Simulation summary

With r2SCAN, we obtain for NaPt3Cd4 (P4/mmm, #123) a cell volume per atom of 17.8 Å^3/atom. Calculations on Rb3Y4Sb3S12 (P-1, #2) with r²SCAN+rVV10 yield a cell volume per atom of 27.2 Å^3/atom.